First-principles data

Formula & Space group & Case & Method & Remark & Result \\
\hline
amorphous 2:1:2 indium-gallium-zinc oxide & - & O atom (neighbours Ga at 1.84 Å (which has 5 O), Ga at 1.85 Å (4 O), Zn at 2.12 Å (5 O), Zn at 2.29 Å (5 O)), quenched structure 4, no defects, broadening of 1 eV, energy axis shifted so the ZnO peak matches experiment & r2SCAN with a full core hole & not checked against measurements; a learned potential made the glass & peak cross-section of the O K-edge absorption (1st of 2 peaks) 1.33 Mb; peak cross-section of the O K-edge absorption (2nd of 2 peaks) 1.06 Mb \\
acetic acid adsorbed on bare Si0.5Ge0.5(100), with buckled dimers (p(2×2)) & - & not dissociated, surface concentration 0.82E14 cm-2 & r2SCAN+rVV10 & one random arrangement of the alloy & shortest bond from adsorbate O to surface Si 1.81 Å; largest change in C-O bond length on adsorption -0.069 Å; largest change in O-H bond length on adsorption 0.064 Å; largest change in C-C bond length on adsorption -0.016 Å \\
an isolated pair of neutral Rb and Ag atoms & - & lowest electronic state found & scalar-relativistic r2SCAN & - & energy of the next electron configuration found above the lowest (0.3 Å apart) 0.37 eV; energy of the next electron configuration found above the lowest (0.35 Å apart) 0.53 eV; energy of the next electron configuration found above the lowest (0.45 Å apart) 0.07 eV; energy of the next electron configuration found above the lowest (0.5 Å apart) 0.15 eV; energy of the next electron configuration found above the lowest (0.6 Å apart) 0.21 eV; energy of the next electron configuration found above the lowest (0.7 Å apart) 0.18 eV \\
gas-phase Br⁺ formation via e⁻ + MnBr → Mn + Br⁺ + 2e⁻ & - & - & PBE0-D3(BJ)//ωB97X-D3(BJ) & not checked against measurements; includes a large, rough spin-orbit shift & thermochemical threshold energy at 0 K 14.94 eV \\
amorphous Si2N2O & - & reaction Si-O + NH3 → Si-NH2 + H-O of one molecule with one Si-O bond, at one 1.61 Å bond picked as typical, with the attacked Si bonded to 3 O and 1 N, and the leaving O to 2 Si at an angle of 122° to the bond & transition-state theory on r2SCAN+rVV10 & not checked against measurements; a learned potential made the glass; other bonds change too; may be several orders of magnitude too high; includes the molecule's move from another atom, where it may react more easily; the attacked bond doesn't fully break; no tunnelling or back reaction & log10 of the rate constant in s⁻¹ (once the molecule is beside the bond, 25 °C) -32.0 \\
pristine Cu(111) & - & ordered monolayer of the carboxylic acid C7H6O2 (R-COOH → RCOO* + ½ H2, R = phenyl), molecular coverage 3.64 nm⁻², 1 per periodic cell & rev-vdW-DF2 & not checked against measurements & reaction energy per molecule (from the uncoated surface and the gas, negative if favourable) -0.88 eV; reaction energy per area (from the uncoated surface and the gas, negative if favourable) -3.2 eV/nm²; work function of the uncoated surface 5.07 eV \\
2H-WS2 & P6_3/mmc, No. 194 & W-site Pb & DD-RSH-CAM & - & lowest stable charge -2 e \\
La + Pt system (two neutral atoms in free space) & - & lowest electronic state found, head-on collision, vs. center-of-mass energy & scalar-relativistic r2SCAN & not checked against measurements & distance of closest approach (at 300 eV) 1.019 Å; distance of closest approach (at 1000 eV) 0.773 Å; distance of closest approach (at 3000 eV) 0.572 Å \\
the reactant complex of the gas-phase abstraction Rh(Me-amd)(CO)2 + OH → Rh(CH3NC(CH2)NCH3)(CO)2 + H2O & - & doublet; Me-amd: N,N'-dimethylacetamidinate & PW6B95-D3(BJ)//ωB97X-D3(BJ) & not checked against measurements & enthalpy at 298 K relative to the separated reactants -106.0 kJ/mol \\
W(110) + 0.9 O nm⁻² (terrace) & - & etch step *W + *O → WO(g) (the W is an adatom, and takes O from the terrace), 1.13 nm² surface cell & r2SCAN+rVV10 & not checked against measurements; a higher saddle may lie on the way & activation barrier 1.37 eV; reverse barrier (from the adsorbed products) 0.56 eV \\
wurtzite AlN with Gd on 8.33% of the cation sites & - & (0001) film at +3% biaxial strain, one quasi-random Al44Gd4N48 cell, single domain & LDA & not checked against measurements & piezoelectric constant e33 2.49 C/m²; piezoelectric constant e31 -0.57 C/m²; piezoelectric constant e15 -0.18 C/m²; piezoelectric constant e31,f of a clamped film -1.72 C/m² \\
initially bare NiAl(110), after adsorbing 13.0 I per nm² & - & removal of one surface atom as AlI3(g), 0.92 nm² cell & RPBE//r2SCAN+rVV10 & not checked against measurements; a rebuilt layer, which a real surface needn't reach; an upper bound & removal energy (at the easiest site found, with any ligands taken from the surface) -2.14 eV \\
reaction Ir(CH2CHCHCH2)(Cp)* → Ir(cyclo[CCHCHCHCH])(CH2CHCHCH2)* + H* on Ir(111) & - & - & RPBE//rev-vdW-DF2 & this method puts whole depositions too far uphill & reaction energy (each species adsorbed separately) -1.72 eV \\
(-111)-oriented monoclinic HfO2 after surface hydroxylation (2.3 × 10¹⁴ terminal and 2.3 × 10¹⁴ bridging OH groups/cm²) & - & C atom (bonded to 2 N, and to Hf of the surface) of intact adsorbed 1,3-dimethylimidazol-2-ylidene, adsorbed at a surface density of 0.76 × 10¹⁴ per cm² & r2SCAN ΔSCF on r2SCAN+rVV10 geometries & not checked against measurements & core-level C 1s binding-energy shift (relative to C bonded to 2 N in gaseous IMe) 0.91 eV; initial-state part of the C 1s shift (relative to C bonded to 2 N in gaseous IMe) 2.21 eV; final-state (screening) part of the C 1s shift (relative to C bonded to 2 N in gaseous IMe) -1.30 eV \\
Si–Si bond scission by OH⁻ in water for the silicon model cluster Si(SiH3)(OH)2–SiH3 & - & 3 additional explicit H₂O, etchant at 1 mol L⁻¹, associative reaction path & ωB97M-V/C-PCM//B3LYP-D4 & this method missed its lab check & Gibbs energy barrier at 25 °C (largest rise from the reactants or any minimum reached first) 44.7 kJ/mol; log10 of the Eyring rate per bond in s⁻¹ (25 °C, 1 mol/L of etchant) 5.0 \\
first intermediate in the aqueous cleavage of the Si-O bond of Si(OH)3-OAl(OH)3⁻ (a cluster model of a silicate of Al) by OH⁻ & - & 3 further explicit waters, etchant at 1 mol/L, associative path; at this point: adduct & ωB97M-V/SMD//B3LYP-D4 & continuum solvation is poor at so high a charge & Si-O Wiberg bond order (bond to the leaving group) 0.74; intrinsic atomic orbital charge on the central Si 1.85 e; intrinsic atomic orbital charge on the leaving O -1.08 e \\
hcp Ru(0001) / 4 atomic planes of bcc Ta(110) / CsCl-type NiAl(110) junction & - & layers given from bottom to top, coincidence supercell of 15:12:8 surface cells, strain ≤ 2.5%, close-packed directions rotated by 4° then 4° from one crystal to the next & RPBE & the same calculation in r2SCAN missed its lab check; an idealized interface & work of adhesion (between the lower Ru and the Ta) 4.53 J/m²; work of adhesion (between the Ta and the upper NiAl) 3.02 J/m² \\
gaseous MgH(OiPr)⁻ & - & doublet, anion of: hydrido(isopropoxo)magnesium & ωB97X-D3(BJ) & - & zero-point energy 2.756 eV \\
the gas-phase dissociative ionization e⁻ + Mo(NH2)2 → Mo(NH2) + NH2⁺ + 2 e⁻ & - & - & CCSD(T)//ωB97X-D3(BJ) & not checked against measurements; a structure keeps a stray imaginary mode & thermochemical threshold energy at 0 K 14.82 eV \\
theta-Al2O3 & - & complex of Al-site Hf and Al-site Si, charge 0, Cs symmetry, atom: the defect's Si, with 4 O as neighbours & RPBE at r2SCAN's lattice & - & single-atom (Einstein) wavenumber (stiffest axis, with all other atoms held) 513 cm-1 \\
a shorted capacitor of polar (Pca21) Hf0.5Zr0.5O2 (001) between NbN(110) electrodes & - & 8 cation planes thick, ordered alloy, rock-salt NbN strained to fit the film, abrupt single-domain model, polarization counted from cubic fluorite & RPBE on r2SCAN+rVV10 geometries & the same calculation in r2SCAN+rVV10 missed its lab check; includes any change in the interface's bonding & change in the electron barrier on polarization switching (pointing away from the electrode minus toward it) 1.25 eV \\
gas-phase reaction GaMe2(NHtBu) → GaMe2(NH2) + Me2C=CH2 & - & - & PBE0-D3(BJ) & - & magnitude of the transition state's imaginary frequency 1294 cm-1; C-H distance in the transition state (breaking bond) 1.653 Å; N-C distance in the transition state (breaking bond) 1.577 Å; N-H distance in the transition state (forming bond) 1.163 Å \\
amorphous In2O3 & - & O atom (bonded to 4 In; 2.71 Å from the defect) at an O vacancy holding one H (charge +1; as H on metal; the missing O was bonded to 4 In; nearest metals In at 2.0 Å, In at 2.1 Å, In at 2.4 Å, In at 2.4 Å and In at 3.7 Å) & LAK on r2SCAN geometries & such values missed their lab check; a learned potential made the glass & quadrupole coupling C_Q of ¹⁷O 1.92 MHz \\
H-terminated Si(111) with one H per top-layer Si atom & - & etch step (*Si)SiH2F + HCl(g) → *SiH + SiH2ClF(g) (HCl breaking the last Si-Si back bond), 1.15 nm² surface cell & ωB97M-V//r2SCAN+rVV10 with a CCSD(T) cluster correction & not checked against measurements & adsorption energy before reaction (negative if bound) -0.22 eV; reaction energy (from the separated reactants to the separated products) -0.79 eV; reaction energy (from the separated reactants to the adsorbed products, before desorption) -1.00 eV; desorption energy of the gaseous product 0.21 eV \\
Rh3LuC & Pm-3m, No. 221 & r2SCAN-relaxed structure & r2SCAN & - & product ρλ of resistivity and mean free path (constant mean free path) 104 ×10⁻¹⁶ Ω m² \\
anatase (TiO2) & - & Co interstitial & HSE06 & this charge state isn't settled & distance from the Co atom to its nearest neighbour, O (charge +5) 1.76 Å; distance from the Co atom to its nearest neighbour, O (charge +4) 1.79 Å; distance from the Co atom to its nearest neighbour, O (charge +3) 1.85 Å; distance from the Co atom to its nearest neighbour, O (charge +2) 1.97 Å \\
gaseous MoCl3(NH2) & - & name: amidotrichloromolybdenum & ωB97M-V//ωB97X-D3(BJ) & - & ground-state spin multiplicity 3 \\
hydrogenated amorphous silicon carbide (a-SiC:H, 42 at.% H, Si40C44H60 cell) & - & reaction Si-Si + H2 → Si-H + H-Si of one molecule with one Si-Si bond, at a 2.41 Å bond chosen as representative, where the Si under attack is bound to 3 C and 1 Si and the departing Si to 3 C and 1 Si, the latter's back bonds at 100°, 104° and 118° to the bond & r2SCAN+rVV10 & this method missed its lab check on reaction energies; the glass is a bond-switching model & free energy of reaction (each gas at 1 bar, 25 °C) 0.78 eV; free energy of reaction (each gas at 1 bar, 400 °C) 1.31 eV; free energy of reaction (each gas at 1 bar, 900 °C) 2.02 eV \\
gas-phase dissociative electron attachment e⁻ + tmeda → (CH3)2NCH2CH2N(CH2)CH3⁻ + H & - & parent molecule: tetramethylethylenediamine & r2SCAN-D4//ωB97X-D3(BJ) & not checked against measurements & thermochemical threshold energy at 0 K 3.92 eV \\
formation of [GaCl4]⁻ from [GaCl3(H2O)] and Cl⁻ in water with release of H2O & - & - & ωB97M-V/SMD//B3LYP-D4 with no outer waters & this method missed its lab check; the method's mean absolute error on like measurements is 8.1 log units & log10 of the binding constant at 25 °C 12.4; standard Gibbs energy of reaction at 25 °C -70.8 kJ/mol \\
intermediate in the aqueous cleavage of the Al-N bond of [Al(OH)3-NH2]⁻ (a cluster model of AlN in an alkali) by H3PO4 & - & 3 further explicit waters, etchant at 1 mol/L, a path on which the metal first binds the new group; at this point: with the bond whole and a new group other than water on the metal & B3LYP-D4/C-PCM & - & Al-N distance (bond to the leaving group) 2.040 Å \\
Bi2CoHf6 & P-62m, No. 189 & r2SCAN-relaxed structure & HSE06 + Boltzmann transport with a constant mean free path & not checked against measurements & transverse orbital magnetoresistance Δρ/ρ (averaged over three axes, with field times mean free path at 100 T nm) 0.66 %; transverse orbital magnetoresistance Δρ/ρ (averaged over three axes, with field times mean free path at 1000 T nm) 26 %; longitudinal orbital magnetoresistance Δρ/ρ (averaged over three axes, with field times mean free path at 100 T nm) 0.42 %; longitudinal orbital magnetoresistance Δρ/ρ (averaged over three axes, with field times mean free path at 1000 T nm) 19 % \\